| crystal | case | theory | remark | binding energy offset of the gallium 2p3/2 photoemission peak from the substrate's own peak [eV] |
|---|---|---|---|---|
| bare GaN(10-10) | surface Ga atom (bonded to 3 N, and to N of the adsorbate; level with the adsorbate-free surface's top heavy atom; Ga-N 1.92 to 1.96 Å, Ga-adsorbate N 1.96 Å) beside intact adsorbed Sn(NMe2)4, coverage 1.01 per nm² | PBEsol ΔSCF on r²SCAN+rVV10 geometries | its lab check passed, but had no case like this | 0.36 |